surface step SiHCl$_3$* → SiHCl$_2$* + Cl* on the Ni termination of δ-Ni$_2$Si(100) (cell axes b < a < c) covered beforehand with 2.9 PF$_3$ per nm², surface cell area 1.05 nm²; harmonic transition-state theory on RPBE//rev-vdW-DF2 (remark: the layer rearranges into a higher form than its reference, and a lower one may exist; an adsorbed state may be short-lived; it may split as it lands; the reactant is unbound in this method, so this means little); log10(k$_f$/s⁻¹) at 200 °C 7.2; log10(k$_f$/s⁻¹) at 300 °C 8.1; log10(k$_f$/s⁻¹) at 400 °C 8.8
reaction of 1,3-cyclohexadiene (chd*) to cyclo[CH$_2$CHCHCHCHCH]* + H* on PF$_3$-covered Ir(111) with 2.9 PF$_3$ per nm², 1.03 nm² cell, chd: 1,3-cyclohexadiene; harmonic transition-state theory on RPBE//rev-vdW-DF2 (remark: may be too fast, as any rise to the separated fragments isn't counted); log10(k$_f$/s⁻¹) at 200 °C 5.9; log10(k$_f$/s⁻¹) at 300 °C 7.2; log10(k$_f$/s⁻¹) at 400 °C 8.1
the reaction CH3OH* → CH3O* + H* on Ru(10-15) precovered with 2.2 tmm per nm², 1.35 nm² cell, tmm: trimethylenemethane; harmonic transition-state theory on RPBE//rev-vdW-DF2 (remark: the layer rearranges into a lower form than its reference; the layer has a lower arrangement that the search missed; counts from the reactant's rearranged layer; the top may be too high, as its layer is in a higher form than the reactant's; the search may have missed a lower arrangement of the layer); log10(k$_f$/s⁻¹) at 200 °C 11.1; log10(k$_f$/s⁻¹) at 300 °C 11.4; log10(k$_f$/s⁻¹) at 400 °C 11.7; common logarithm of the rate constant of the back reaction in s⁻¹ per site, at 300 °C and unit coverages 4.2
HCHO* → CH$_2$* + O* on Mo(110) already carrying 6.2 × 10¹⁴ I adatoms/cm², surface cell area 1.12 nm²; harmonic transition-state theory on optB88-vdW//rev-vdW-DF2 (remark: the same calculation in rev-vdW-DF2 missed its lab check on clean surfaces' barriers); log10(k$_f$/s⁻¹) at 200 °C 10.2; log10(k$_f$/s⁻¹) at 300 °C 10.8; log10(k$_f$/s⁻¹) at 400 °C 11.2; common logarithm of the rate constant of the back reaction in s⁻¹ per site, at 300 °C and unit coverages -5.5
the reaction (CH3)3CNH2* → CH3C(CH2)(CH3)NH2* + H* on Rh(111) precovered with 1.9 (EtCp) per nm², 1.57 nm² cell; harmonic transition-state theory on rev-vdW-DF2 (remark: this method missed its lab check on clean surfaces' barriers; may be too fast, as any rise to the separated fragments isn't counted); log10(k$_f$/s⁻¹) at 200 °C 4.6; log10(k$_f$/s⁻¹) at 300 °C 5.9; log10(k$_f$/s⁻¹) at 400 °C 6.9
the reaction Ti(N(CH3)2)4* → Ti(CH3NCH2)(N(CH3)2)3* + H* on Si-terminated C54-TiSi2(111) precovered with 3.9 N(CH3)2 per nm², 1.82 nm² cell; harmonic transition-state theory on rev-vdW-DF2 (remark: this method missed its lab check on clean surfaces' barriers; the search may have missed a lower arrangement of the layer; may be too fast, as any rise to the separated fragments isn't counted); log10(k$_f$/s⁻¹) at 200 °C -3.5; log10(k$_f$/s⁻¹) at 300 °C -0.7; log10(k$_f$/s⁻¹) at 400 °C 1.2; common logarithm of the reaction probability per surface collision from the gas phase at 300 °C, layer blocking not included -14.4
reaction AlH(Cp)* → AlH* + (Cp)* on Al/Ir-terminated IrAl(110); harmonic transition-state theory on optB88-vdW//rev-vdW-DF2 (remark: the same calculation in rev-vdW-DF2 missed its lab check on barriers; an adsorbate's ring lies on the surface, and has nearly left its metal; only an estimate, as no saddle converged); log10(k$_f$/s⁻¹) at 200 °C 6.6; log10(k$_f$/s⁻¹) at 300 °C 7.9; log10(k$_f$/s⁻¹) at 400 °C 8.7
Hf(HBr)NBr$_3$* dissociation into HfNBr$_3$* and HBr* on the Hf/N-terminated HfN(100) surface; harmonic transition-state theory on optB88-vdW//rev-vdW-DF2 (remark: the same calculation in rev-vdW-DF2 missed its lab check on barriers; freeing the products takes more than this barrier; only an estimate, as no saddle converged; a reactant or product has no intact minimum); log10(k$_f$/s⁻¹) at 200 °C 9.5; log10(k$_f$/s⁻¹) at 300 °C 9.9; log10(k$_f$/s⁻¹) at 400 °C 10.2
step SiCl* + H* → HCl* + Si* on the (0001) facet of Co; harmonic transition-state theory on rev-vdW-DF2 (remark: this method missed its lab check on barriers; the path's real top is probably higher; only an estimate, as no saddle converged); base-10 logarithm of the per-site forward rate constant in s⁻¹ at 200 °C and unit coverages -6.6; base-10 logarithm of the per-site forward rate constant in s⁻¹ at 300 °C and unit coverages -3.0; base-10 logarithm of the per-site forward rate constant in s⁻¹ at 400 °C and unit coverages -0.4; common logarithm of the rate constant of the back reaction in s⁻¹ per site, at 300 °C and unit coverages 10.6
splitting of surface-bound CH$_3$CHCHC into surface-bound CH$_2$CHCHC and one hydrogen adatom on the nickel/silicon-terminated (010) face of NiSi (b the shortest axis, c the longest); harmonic transition-state theory on RPBE//rev-vdW-DF2; log10(k$_f$/s⁻¹) at 200 °C 2.8; log10(k$_f$/s⁻¹) at 300 °C 4.6; log10(k$_f$/s⁻¹) at 400 °C 5.9; common logarithm of the rate constant of the back reaction in s⁻¹ per site, at 300 °C and unit coverages 5.4
SiH$_4$* → SiH$_3$* + H* on Cl-precovered, Si-terminated tetragonal MoSi$_2$(112) (8.1 Cl/nm²), surface cell area 1.24 nm²; harmonic transition-state theory on RPBE//rev-vdW-DF2 (remark: the surface itself rearranges; the layer has a lower arrangement that the search missed; the layer rearranges into a higher form than its reference, and a lower one may exist; may include a further rebuilding of the surface; a lower path, on which other bonds change too, may exist; the reactant is unbound in this method, so this means little); log10(k$_f$/s⁻¹) at 200 °C -8.5; log10(k$_f$/s⁻¹) at 300 °C -5.1; log10(k$_f$/s⁻¹) at 400 °C -2.8
*CH$_3$F → *CH$_3$ + *F over Pt(111); harmonic transition-state theory on rev-vdW-DF2 (remark: this method missed its lab check on barriers); log10(k$_f$/s⁻¹) at 200 °C -5.7; log10(k$_f$/s⁻¹) at 300 °C -2.6; log10(k$_f$/s⁻¹) at 400 °C -0.4; common logarithm of the rate constant of the back reaction in s⁻¹ per site, at 300 °C and unit coverages -1.6; log10 of the reactive uptake coefficient per gas-surface collision at T = 300 °C -15.1
the reaction Co(tmeda)Cl2* → Co(tmeda)Cl* + Cl* on Si-terminated CoSi2(111) precovered with 8.1 Cl per nm², 1.49 nm² cell, tmeda: tetramethylethylenediamine; harmonic transition-state theory on rev-vdW-DF2 (remark: this method missed its lab check on clean surfaces' barriers; the surface itself rearranges; the barrier may be far too high, as the path may not begin at the reactant's lowest pose; only an estimate, as no saddle converged; may be too fast, as any rise to the separated fragments isn't counted); log10(k$_f$/s⁻¹) at 200 °C -8.3; log10(k$_f$/s⁻¹) at 300 °C -4.7; log10(k$_f$/s⁻¹) at 400 °C -2.1
the reaction Ni(CH2CHCH2)(Cp)* → Ni(CH2CHCH)(Cp)* + H* on Al/Ni-terminated NiAl(110) precovered with 10.7 H per nm², 0.94 nm² cell; harmonic transition-state theory on r2SCAN+rVV10//rev-vdW-DF2 (remark: the same calculation in rev-vdW-DF2 missed its lab check on clean surfaces' barriers; the barrier may be too high, as the path starts above the reactants' lowest state; may be too fast, as any rise to the separated fragments isn't counted); log10(k$_f$/s⁻¹) at 200 °C -1.2; log10(k$_f$/s⁻¹) at 300 °C 1.0; log10(k$_f$/s⁻¹) at 400 °C 2.6; common logarithm of the reaction probability per surface collision from the gas phase at 300 °C, layer blocking not included -10.8
the reaction cyclo[CCCHCHCH]* → CHCHCHCC* on Al/Cu-terminated η2-CuAl(001) (axes b < c < a); harmonic transition-state theory on r2SCAN+rVV10//rev-vdW-DF2 (remark: the same calculation in rev-vdW-DF2 missed its lab check on barriers); log10(k$_f$/s⁻¹) at 200 °C -5.9; log10(k$_f$/s⁻¹) at 300 °C -2.5; log10(k$_f$/s⁻¹) at 400 °C -0.2
reaction Hf(MeCp)2* → Hf(cyclo[C(CH2)CHCHCHCH])(MeCp)* + H* on Si-terminated HfSi(210) (axes b < c < a); harmonic transition-state theory on rev-vdW-DF2 (remark: this method missed its lab check on barriers; the barrier may be too low, as DFT didn't follow the whole path); log10(k$_f$/s⁻¹) at 200 °C 3.1; log10(k$_f$/s⁻¹) at 300 °C 4.9; log10(k$_f$/s⁻¹) at 400 °C 6.1
surface reaction Al(Me-amd)Cl2* ⟶ AlCl2* + Me-amd* on an Al-terminated Ni2Al3(10-11) slab, Me-amd: N,N'-dimethylacetamidinate; harmonic transition-state theory on rev-vdW-DF2 (remark: this method missed its lab check on barriers; the barrier may be far too high, as the path may not begin at the reactant's lowest pose); log10(k$_f$/s⁻¹) at 200 °C 8.1; log10(k$_f$/s⁻¹) at 300 °C 9.3; log10(k$_f$/s⁻¹) at 400 °C 10.1; common logarithm of the rate constant of the back reaction in s⁻¹ per site, at 300 °C and unit coverages 8.8; log10 of the reactive uptake coefficient per gas-surface collision at T = 300 °C 0.0
reaction Al(acac)(CH3)* → Al(acac)* + CH3* on Al/Cu-terminated θ-CuAl2(101), acac: acetylacetonate; harmonic transition-state theory on optB88-vdW//rev-vdW-DF2 (remark: the same calculation in rev-vdW-DF2 missed its lab check on barriers); log10(k$_f$/s⁻¹) at 200 °C 2.5; log10(k$_f$/s⁻¹) at 300 °C 4.3; log10(k$_f$/s⁻¹) at 400 °C 5.6; common logarithm of the rate constant of the back reaction in s⁻¹ per site, at 300 °C and unit coverages 10.8
reaction Al(CH3)(Cp)* → Al(Cp)* + CH3* on Al/Ru-terminated RuAl(110); harmonic transition-state theory on RPBE//rev-vdW-DF2 (remark: an adsorbate's ring lies on the surface, and has nearly left its metal); log10(k$_f$/s⁻¹) at 200 °C 4.0; log10(k$_f$/s⁻¹) at 300 °C 5.3; log10(k$_f$/s⁻¹) at 400 °C 6.3; common logarithm of the rate constant of the back reaction in s⁻¹ per site, at 300 °C and unit coverages 11.2
reaction Pt(CH3)3(Cp)* → Pt(CH2)(CH3)2(Cp)* + H* on Si-terminated PtSi(011) (axes b < a < c) precovered with 5.7 Cl per nm², surface cell area 1.58 nm²; harmonic transition-state theory on optB88-vdW//rev-vdW-DF2 (remark: the same calculation in rev-vdW-DF2 missed its lab check on clean surfaces' barriers; the surface itself rearranges; the layer rearranges into a higher form than its reference, and a lower one may exist; may be too fast, as any rise to the separated fragments isn't counted); log10(k$_f$/s⁻¹) at 200 °C -15.7; log10(k$_f$/s⁻¹) at 300 °C -11.0; log10(k$_f$/s⁻¹) at 400 °C -7.7; common logarithm of the reaction probability per surface collision from the gas phase at 300 °C, layer blocking not included -23.9
reaction Sc(Me-amd)Cp2* → Sc(CH3NC(CH3)NCH2)Cp2* + H* on Al/Sc-terminated Al3Sc(111) precovered with 6.9 CH3 per nm², 2.03 nm² cell, Me-amd: N,N'-dimethylacetamidinate; harmonic transition-state theory on r2SCAN+rVV10//rev-vdW-DF2 (remark: the same calculation in rev-vdW-DF2 missed its lab check on clean surfaces' barriers; may be too fast, as any rise to the separated fragments isn't counted); log10(k$_f$/s⁻¹) at 200 °C -6.1; log10(k$_f$/s⁻¹) at 300 °C -2.9; log10(k$_f$/s⁻¹) at 400 °C -0.7; common logarithm of the reaction probability per surface collision from the gas phase at 300 °C, layer blocking not included -16.1
the reaction SiHCl3* → SiCl3* + H* on Si-terminated NbSi2(10-12) precovered with 3.9 CH3O per nm², 1.53 nm² cell; harmonic transition-state theory on rev-vdW-DF2 (remark: this method missed its lab check on clean surfaces' barriers; it may split as it lands; the saddle is mainly another motion than the bond's breaking; may be too fast, as any rise to the separated fragments isn't counted); log10(k$_f$/s⁻¹) at 200 °C 9.2; log10(k$_f$/s⁻¹) at 300 °C 9.7; log10(k$_f$/s⁻¹) at 400 °C 10.0
the reaction TiCpCl3* + SiH3* → TiCpCl2* + SiH3Cl* on Si/Ti-terminated Ti5Si3(0001); harmonic transition-state theory on optB88-vdW//rev-vdW-DF2 (remark: the same calculation in rev-vdW-DF2 missed its lab check on barriers; the program warned about an electronic state); base-10 logarithm of the per-site forward rate constant in s⁻¹ at 200 °C and unit coverages -10.0; base-10 logarithm of the per-site forward rate constant in s⁻¹ at 300 °C and unit coverages -6.0; base-10 logarithm of the per-site forward rate constant in s⁻¹ at 400 °C and unit coverages -3.2
reaction Zr(N(CH3)2)3(Cp)* + H* → Zr(N(CH3)2)3* + CpH* on Al-terminated D023-ZrAl3(110); harmonic transition-state theory on r2SCAN+rVV10//rev-vdW-DF2 (remark: the same calculation in rev-vdW-DF2 missed its lab check on barriers; a lower path, on which other bonds change too, may exist; a lower minimum lies just before the saddle); base-10 logarithm of the per-site forward rate constant in s⁻¹ at 200 °C and unit coverages -2.0; base-10 logarithm of the per-site forward rate constant in s⁻¹ at 300 °C and unit coverages 0.4; base-10 logarithm of the per-site forward rate constant in s⁻¹ at 400 °C and unit coverages 2.2